## cyclo[CH(SiH3)CHCHCHCH]* → cyclo[CH(SiH2)CHCHCHCH]* + H* step on tetragonal MoSi2(110) (Mo/Si termination)
harmonic transition-state theory on RPBE//rev-vdW-DF2 results
remark: an earlier saddle may be higher
log10 of the forward rate constant in s⁻¹ at 200 °C: 13.0
log10 of the forward rate constant in s⁻¹ at 300 °C: 13.1
log10 of the forward rate constant in s⁻¹ at 400 °C: 13.1
common logarithm of the rate constant of the back reaction in s⁻¹ per site, at 300 °C and unit coverages: 12.1
log10 of the fraction of gas-phase collisions with the surface that lead to reaction at 300 °C: -0.4

## MoO2I2(ads) → MoOI2(ads) + O(ads) on Mo(321) at an O precoverage of 10.8 nm⁻², slab cell with a surface area of 1.11 nm²
harmonic transition-state theory on r²SCAN+rVV10//rev-vdW-DF2 results
remark: the same calculation in rev-vdW-DF2 missed its lab check on clean surfaces' barriers; the layer rearranges into a higher form than its reference, and a lower one may exist; it may split as it lands; the barrier may be far too high, as the path may not begin at the reactant's lowest pose; the saddle has no imaginary mode on a rigid slab; may be too fast, as any rise to the separated fragments isn't counted
log10 of the forward rate constant in s⁻¹ at 200 °C: -0.4
log10 of the forward rate constant in s⁻¹ at 300 °C: 2.0
log10 of the forward rate constant in s⁻¹ at 400 °C: 3.7

## Cl loss from adsorbed Al(CH3)2Cl to give Al(CH3)2* and Cl* on the Al/Rh termination of RhAl(110) after preadsorption of 3.0 PF3/nm², slab cell with a surface area of 1.01 nm²
harmonic transition-state theory on optB88-vdW//rev-vdW-DF2 results
remark: the same calculation in rev-vdW-DF2 missed its lab check on clean surfaces' barriers; the saddle has no imaginary mode on a rigid slab; may be too fast, as any rise to the separated fragments isn't counted
log10 of the forward rate constant in s⁻¹ at 200 °C: 11.1
log10 of the forward rate constant in s⁻¹ at 300 °C: 11.4
log10 of the forward rate constant in s⁻¹ at 400 °C: 11.6
log10 of the probability of reaction per impinging gas molecule at 300 °C, provided the layer does not block it: 0.0

## dissociation of Ta(CH3O)4(NH2)* into Ta(CH3O)4(NH)* and H* on N-terminated ε-TaN(10-11)
harmonic transition-state theory on optB88-vdW//rev-vdW-DF2 results
remark: the same calculation in rev-vdW-DF2 missed its lab check on barriers; a bond is so stretched that an adsorbate may be little more than its pieces
log10 of the forward rate constant in s⁻¹ at 200 °C: 3.3
log10 of the forward rate constant in s⁻¹ at 300 °C: 5.1
log10 of the forward rate constant in s⁻¹ at 400 °C: 6.4

## the reaction SiH4* → SiH3* + H* on Si-terminated C54-TiSi2(111) precovered with 10.3 CH3 per nm², 1.36 nm² cell
harmonic transition-state theory on optB88-vdW//rev-vdW-DF2 results
remark: the same calculation in rev-vdW-DF2 missed its lab check on clean surfaces' barriers; the surface itself rearranges; the layer has a lower arrangement that the search missed; may include a further rebuilding of the surface
log10 of the forward rate constant in s⁻¹ at 200 °C: -0.4
log10 of the forward rate constant in s⁻¹ at 300 °C: 1.4
log10 of the forward rate constant in s⁻¹ at 400 °C: 2.6

## reaction H2* → 2 H* on Si-precovered (13.0 nm⁻²), Si-terminated NiSi2(111), slab cell with a surface area of 1.15 nm²
harmonic transition-state theory on RPBE//rev-vdW-DF2 results
remark: the surface itself rearranges
log10 of the forward rate constant in s⁻¹ at 200 °C: 2.6
log10 of the forward rate constant in s⁻¹ at 300 °C: 3.9
log10 of the forward rate constant in s⁻¹ at 400 °C: 4.7
common logarithm of the rate constant of the back reaction in s⁻¹ per site, at 300 °C and unit coverages: 2.1
log10 of the fraction of gas-phase collisions with the surface that lead to reaction at 300 °C: -8.6

## bond-breaking step that turns adsorbed Hf(NH3)F into adsorbed Hf(NH3) plus fluorine adatom on Hf/N-terminated HfN(100)
harmonic transition-state theory on r²SCAN+rVV10//rev-vdW-DF2 results
remark: the same calculation in rev-vdW-DF2 missed its lab check on barriers
log10 of the forward rate constant in s⁻¹ at 200 °C: 1.8
log10 of the forward rate constant in s⁻¹ at 300 °C: 3.6
log10 of the forward rate constant in s⁻¹ at 400 °C: 4.8
common logarithm of the rate constant of the back reaction in s⁻¹ per site, at 300 °C and unit coverages: 7.1

## the reaction Al(CH3)2* + ZrF4* → Al(CH3)2F* + ZrF3* on Al-terminated D023-ZrAl3(110)
harmonic transition-state theory on r²SCAN+rVV10//rev-vdW-DF2 results
remark: the same calculation in rev-vdW-DF2 missed its lab check on barriers; the saddle has no imaginary mode on a rigid slab
log10 of the forward rate coefficient in s⁻¹ per surface site at 200 °C, for unit coverages of the reactants: 5.1
log10 of the forward rate coefficient in s⁻¹ per surface site at 300 °C, for unit coverages of the reactants: 6.5
log10 of the forward rate coefficient in s⁻¹ per surface site at 400 °C, for unit coverages of the reactants: 7.5
common logarithm of the rate constant of the back reaction in s⁻¹ per site, at 300 °C and unit coverages: 10.2

## elementary step NH3* → NH2* + H* on O-covered Rh(111) with 11.9 preadsorbed O atoms per nm², slab cell with a surface area of 1.01 nm²
harmonic transition-state theory on optB88-vdW//rev-vdW-DF2 results
remark: the same calculation in rev-vdW-DF2 missed its lab check on clean surfaces' barriers
log10 of the forward rate constant in s⁻¹ at 200 °C: -7.7
log10 of the forward rate constant in s⁻¹ at 300 °C: -4.0
log10 of the forward rate constant in s⁻¹ at 400 °C: -1.4
common logarithm of the rate constant of the back reaction in s⁻¹ per site, at 300 °C and unit coverages: 9.4
log10 of the probability of reaction per impinging gas molecule at 300 °C, provided the layer does not block it: -8.0

## SiIN(C(CH3)(NCH3))(CH3)* → SiN(C(CH3)(NCH3))(CH3)* + I* over NiSi(010), Ni/Si termination, axes b < a < c
harmonic transition-state theory on rev-vdW-DF2 results
remark: this method missed its lab check on barriers
log10 of the forward rate constant in s⁻¹ at 200 °C: 11.7
log10 of the forward rate constant in s⁻¹ at 300 °C: 11.7
log10 of the forward rate constant in s⁻¹ at 400 °C: 11.8
common logarithm of the rate constant of the back reaction in s⁻¹ per site, at 300 °C and unit coverages: 8.9

## Al(CH3CH(CH2)CH3)(CH2CHCH2)* → Al(CH3CH(CH2)CH3)* + CH2CHCH2* on the Al-terminated Ni2Al3(10-11) surface
harmonic transition-state theory on r²SCAN+rVV10//rev-vdW-DF2 results
remark: the same calculation in rev-vdW-DF2 missed its lab check on barriers; the saddle has no imaginary mode on a rigid slab; the barrier may be too low, as DFT didn't follow the whole path
log10 of the forward rate constant in s⁻¹ at 200 °C: 10.0
log10 of the forward rate constant in s⁻¹ at 300 °C: 10.4
log10 of the forward rate constant in s⁻¹ at 400 °C: 10.7
common logarithm of the rate constant of the back reaction in s⁻¹ per site, at 300 °C and unit coverages: 5.3

## reaction Ru(Me-amd)2(CO)2* → Ru(Me-amd)2(CO)* + CO* on Ru(0001) precovered with 5.7 CO per nm², 1.59 nm² cell, Me-amd: N,N'-dimethylacetamidinate
harmonic transition-state theory on RPBE//rev-vdW-DF2 results
remark: may be too fast, as any rise to the separated fragments isn't counted; the reactant is unbound in this method, so this means little
log10 of the forward rate constant in s⁻¹ at 200 °C: 9.8
log10 of the forward rate constant in s⁻¹ at 300 °C: 10.5
log10 of the forward rate constant in s⁻¹ at 400 °C: 11.0

## WBr* to W* + Br* step over Si-terminated tetragonal WSi2(112) pre-covered by Si at 14.5 per nm², slab cell with a surface area of 1.24 nm²
harmonic transition-state theory on optB88-vdW//rev-vdW-DF2 results
remark: the same calculation in rev-vdW-DF2 missed its lab check on clean surfaces' barriers; the surface itself rearranges; the layer rearranges into a lower form than its reference; the barrier may be too high, as the path starts above the reactants' lowest state; the search may have missed a lower arrangement of the layer
log10 of the forward rate constant in s⁻¹ at 200 °C: 2.3
log10 of the forward rate constant in s⁻¹ at 300 °C: 4.0
log10 of the forward rate constant in s⁻¹ at 400 °C: 5.2

## the reaction AlH2(Cp)* → AlH(Cp)* + H* on Al/Cu-terminated η2-CuAl(001) (axes b < c < a)
harmonic transition-state theory on rev-vdW-DF2 results
remark: this method missed its lab check on barriers; no saddle was found on the path
log10 of the forward rate constant in s⁻¹ at 200 °C: 10.0
log10 of the forward rate constant in s⁻¹ at 300 °C: 10.7
log10 of the forward rate constant in s⁻¹ at 400 °C: 11.2
common logarithm of the rate constant of the back reaction in s⁻¹ per site, at 300 °C and unit coverages: 12.2
log10 of the fraction of gas-phase collisions with the surface that lead to reaction at 300 °C: 0.0

## surface reaction Ni(tmeda)(C2H5)Cl(a) + H(a) → Ni(tmeda)Cl(a) + C2H6(a) on a Ni(111) slab, tmeda: tetramethylethylenediamine
harmonic transition-state theory on r²SCAN+rVV10//rev-vdW-DF2 results
remark: the same calculation in rev-vdW-DF2 missed its lab check on barriers; the barrier may be far too high, as the path may not begin at the reactant's lowest pose; only an estimate, as no saddle converged; further bonds break past the saddle
log10 of the forward rate coefficient in s⁻¹ per surface site at 200 °C, for unit coverages of the reactants: 7.4
log10 of the forward rate coefficient in s⁻¹ per surface site at 300 °C, for unit coverages of the reactants: 8.5
log10 of the forward rate coefficient in s⁻¹ per surface site at 400 °C, for unit coverages of the reactants: 9.2
common logarithm of the rate constant of the back reaction in s⁻¹ per site, at 300 °C and unit coverages: 0.5

## bond-breaking step that turns adsorbed CH3C(CH3)NCCHN into adsorbed CH3C(CH2)NCCHN plus hydrogen adatom on Co/Si-terminated CoSi2(110)
harmonic transition-state theory on optB88-vdW//rev-vdW-DF2 results
remark: the same calculation in rev-vdW-DF2 missed its lab check on barriers
log10 of the forward rate constant in s⁻¹ at 200 °C: 2.2
log10 of the forward rate constant in s⁻¹ at 300 °C: 3.9
log10 of the forward rate constant in s⁻¹ at 400 °C: 5.1
common logarithm of the rate constant of the back reaction in s⁻¹ per site, at 300 °C and unit coverages: 7.6

## the reaction SiH3CH3* → SiH2CH3* + H* on Si-terminated TaSi2(10-12) precovered with 15.7 F per nm², 1.53 nm² cell
harmonic transition-state theory on RPBE//rev-vdW-DF2 results
remark: the surface itself rearranges; the layer rearranges into a lower form than its reference; the layer has a lower arrangement that the search missed; counts from the reactant's rearranged layer; the search may have missed a lower arrangement of the layer; may include a further rebuilding of the surface; the reactant is unbound in this method, so this means little
log10 of the forward rate constant in s⁻¹ at 200 °C: 6.5
log10 of the forward rate constant in s⁻¹ at 300 °C: 7.6
log10 of the forward rate constant in s⁻¹ at 400 °C: 8.4

## reaction Pt(CH3)3(Cp)* → Pt(cyclo[CCHCHCHCH])(CH3)3* + H* on Si-terminated PtSi(011) (axes b < a < c) precovered with 3.8 N(CH3)2 per nm², slab cell with a surface area of 1.58 nm²
harmonic transition-state theory on rev-vdW-DF2 results
remark: this method missed its lab check on clean surfaces' barriers; may be too fast, as any rise to the separated fragments isn't counted
log10 of the forward rate constant in s⁻¹ at 200 °C: 2.4
log10 of the forward rate constant in s⁻¹ at 300 °C: 4.1
log10 of the forward rate constant in s⁻¹ at 400 °C: 5.2
log10 of the probability of reaction per impinging gas molecule at 300 °C, provided the layer does not block it: -10.0

## cleavage of chlorine from surface-bound AlHCl, with AlH and Cl both staying adsorbed, on NiAl(100) terminated by aluminum
harmonic transition-state theory on r²SCAN+rVV10//rev-vdW-DF2 results
remark: the same calculation in rev-vdW-DF2 missed its lab check on barriers; an earlier saddle may be higher
log10 of the forward rate constant in s⁻¹ at 200 °C: 8.2
log10 of the forward rate constant in s⁻¹ at 300 °C: 8.9
log10 of the forward rate constant in s⁻¹ at 400 °C: 9.3
common logarithm of the rate constant of the back reaction in s⁻¹ per site, at 300 °C and unit coverages: 6.4

## reaction Cu(hfac)(cod)* → Cu(hfac)* + cod* on Al/Cu-terminated θ-CuAl2(101), cod: 1,5-cyclooctadiene, hfac: hexafluoroacetylacetonate
harmonic transition-state theory on r²SCAN+rVV10//rev-vdW-DF2 results
remark: the same calculation in rev-vdW-DF2 missed its lab check on barriers; it probably has a faster way to split
log10 of the forward rate constant in s⁻¹ at 200 °C: 7.6
log10 of the forward rate constant in s⁻¹ at 300 °C: 8.7
log10 of the forward rate constant in s⁻¹ at 400 °C: 9.4
common logarithm of the rate constant of the back reaction in s⁻¹ per site, at 300 °C and unit coverages: 5.0
log10 of the fraction of gas-phase collisions with the surface that lead to reaction at 300 °C: 0.0

## AlI3(ads) → AlI2(ads) + I(ads) on Al3Ta(110) (Al termination, Al precoverage 17.2 nm⁻²), slab cell with a surface area of 1.4 nm²
harmonic transition-state theory on rev-vdW-DF2 results
remark: this method missed its lab check on clean surfaces' barriers; may be too fast, as any rise to the separated fragments isn't counted
log10 of the forward rate constant in s⁻¹ at 200 °C: 12.2
log10 of the forward rate constant in s⁻¹ at 300 °C: 12.2
log10 of the forward rate constant in s⁻¹ at 400 °C: 12.2
log10 of the fraction of gas-phase collisions with the surface that lead to reaction at 300 °C: 0.0

## dissociation of adsorbed Si2H6 into SiH3SiH2* and H* on Si-terminated Mo3Si(110) bearing 3.7 N(CH3)2 per nm², slab cell with a surface area of 1.35 nm²
harmonic transition-state theory on r²SCAN+rVV10//rev-vdW-DF2 results
remark: the same calculation in rev-vdW-DF2 missed its lab check on clean surfaces' barriers; the layer rearranges into a higher form than its reference, and a lower one may exist; an adsorbate has partly split; an adsorbed state may be short-lived; the saddle has no imaginary mode on a rigid slab; the search may have missed a lower arrangement of the layer
log10 of the forward rate constant in s⁻¹ at 200 °C: 11.9
log10 of the forward rate constant in s⁻¹ at 300 °C: 12.1
log10 of the forward rate constant in s⁻¹ at 400 °C: 12.2

## SiH3SiHSiH3* → SiH3SiH* + SiH3* on Si/Ti-terminated Ti5Si3(0001)
harmonic transition-state theory on optB88-vdW//rev-vdW-DF2 results
remark: the same calculation in rev-vdW-DF2 missed its lab check on barriers; the program warned about an electronic state; the barrier may be far too high, as the top wasn't joined to the reactant; no saddle, as the path falls straight to the products
log10 of the forward rate constant in s⁻¹ at 200 °C: 7.2
log10 of the forward rate constant in s⁻¹ at 300 °C: 8.2
log10 of the forward rate constant in s⁻¹ at 400 °C: 8.9
common logarithm of the rate constant of the back reaction in s⁻¹ per site, at 300 °C and unit coverages: -1.3

## CO* → C* + O* at the Si-terminated NbSi2(10-12) surface covered beforehand by 13.7 Si per square nanometre, slab cell with a surface area of 1.53 nm²
harmonic transition-state theory on r²SCAN+rVV10//rev-vdW-DF2 results
remark: the same calculation in rev-vdW-DF2 missed its lab check on clean surfaces' barriers; the surface itself rearranges; the layer has a lower arrangement that the search missed
log10 of the forward rate constant in s⁻¹ at 200 °C: 3.8
log10 of the forward rate constant in s⁻¹ at 300 °C: 5.5
log10 of the forward rate constant in s⁻¹ at 400 °C: 6.6

## reaction Ru(chd)(CO)3* → Ru(CO)3* + chd* on Al/Ru-terminated RuAl(110), chd: 1,3-cyclohexadiene
harmonic transition-state theory on optB88-vdW//rev-vdW-DF2 results
remark: the same calculation in rev-vdW-DF2 missed its lab check on barriers; a lower path, on which other bonds change too, may exist; the barrier may be far too high, as the path may not begin at the reactant's lowest pose; DFT didn't follow the whole path
log10 of the forward rate constant in s⁻¹ at 200 °C: -5.2
log10 of the forward rate constant in s⁻¹ at 300 °C: -2.0
log10 of the forward rate constant in s⁻¹ at 400 °C: 0.2
common logarithm of the rate constant of the back reaction in s⁻¹ per site, at 300 °C and unit coverages: -6.4
log10 of the fraction of gas-phase collisions with the surface that lead to reaction at 300 °C: 0.0

## the reaction H2* → 2 H* on Ru/Si-terminated CsCl-type RuSi(110) precovered with 14.4 Si per nm², 0.97 nm² cell
harmonic transition-state theory on RPBE//rev-vdW-DF2 results
log10 of the forward rate constant in s⁻¹ at 200 °C: -0.4
log10 of the forward rate constant in s⁻¹ at 300 °C: 1.3
log10 of the forward rate constant in s⁻¹ at 400 °C: 2.6
log10 of the fraction of gas-phase collisions with the surface that lead to reaction at 300 °C: -11.0

## the reaction SiBr3N(CH3)2* → N(CH3)2* + SiBr3* on Si-terminated ZrSi2(021) (axes c < a < b)
harmonic transition-state theory on r²SCAN+rVV10//rev-vdW-DF2 results
remark: the same calculation in rev-vdW-DF2 missed its lab check on barriers; only an estimate, as no saddle converged
log10 of the forward rate constant in s⁻¹ at 200 °C: -2.3
log10 of the forward rate constant in s⁻¹ at 300 °C: 0.3
log10 of the forward rate constant in s⁻¹ at 400 °C: 2.2
common logarithm of the rate constant of the back reaction in s⁻¹ per site, at 300 °C and unit coverages: -12.3
log10 of the fraction of gas-phase collisions with the surface that lead to reaction at 300 °C: -11.5

## hydrogen loss from adsorbed CH3OH (CH3OH* → CH3O* + H*) on the Ir(211) slab carrying 1.6 preadsorbed C5H4Me groups per nm², slab cell with a surface area of 1.82 nm²
harmonic transition-state theory on rev-vdW-DF2 results
remark: this method missed its lab check on clean surfaces' barriers
log10 of the forward rate constant in s⁻¹ at 200 °C: 9.9
log10 of the forward rate constant in s⁻¹ at 300 °C: 10.4
log10 of the forward rate constant in s⁻¹ at 400 °C: 10.8
common logarithm of the rate constant of the back reaction in s⁻¹ per site, at 300 °C and unit coverages: 3.3

## the reaction Si2H6* + Br* → SiH3SiH2* + HBr* on Sc/Si-terminated ScSi(010) (axes c < a < b)
harmonic transition-state theory on RPBE//rev-vdW-DF2 results
remark: no saddle, and the path may rise further
log10 of the forward rate coefficient in s⁻¹ per surface site at 200 °C, for unit coverages of the reactants: -16.3
log10 of the forward rate coefficient in s⁻¹ per surface site at 300 °C, for unit coverages of the reactants: -10.8
log10 of the forward rate coefficient in s⁻¹ per surface site at 400 °C, for unit coverages of the reactants: -7.0
common logarithm of the rate constant of the back reaction in s⁻¹ per site, at 300 °C and unit coverages: 8.2

## dissociation of adsorbed CH3OH to adsorbed CH3 and OH on Si-terminated HfSi(210) (lattice constants b < c < a)
harmonic transition-state theory on r²SCAN+rVV10//rev-vdW-DF2 results
remark: the same calculation in rev-vdW-DF2 missed its lab check on barriers
log10 of the forward rate constant in s⁻¹ at 200 °C: 1.2
log10 of the forward rate constant in s⁻¹ at 300 °C: 3.5
log10 of the forward rate constant in s⁻¹ at 400 °C: 5.2
common logarithm of the rate constant of the back reaction in s⁻¹ per site, at 300 °C and unit coverages: -4.7
log10 of the fraction of gas-phase collisions with the surface that lead to reaction at 300 °C: -1.9

## reaction Si2H6* → 2 SiH3* on Co/Si-terminated CoSi(100) precovered with 1.9 (Cp) per nm², slab cell with a surface area of 1.56 nm²
harmonic transition-state theory on r²SCAN+rVV10//rev-vdW-DF2 results
remark: the same calculation in rev-vdW-DF2 missed its lab check on clean surfaces' barriers; it may split as it lands; the slab's lower magnetic state isn't used
log10 of the forward rate constant in s⁻¹ at 200 °C: 6.2
log10 of the forward rate constant in s⁻¹ at 300 °C: 7.3
log10 of the forward rate constant in s⁻¹ at 400 °C: 8.1

## reaction MoHCp2* → MoH(Cp)* + (Cp)* on Si-terminated Mo5Si3(110)
harmonic transition-state theory on RPBE//rev-vdW-DF2 results
remark: the barrier may be far too high, as the path may not begin at the reactant's lowest pose
log10 of the forward rate constant in s⁻¹ at 200 °C: 7.0
log10 of the forward rate constant in s⁻¹ at 300 °C: 8.1
log10 of the forward rate constant in s⁻¹ at 400 °C: 8.8
common logarithm of the rate constant of the back reaction in s⁻¹ per site, at 300 °C and unit coverages: -1.0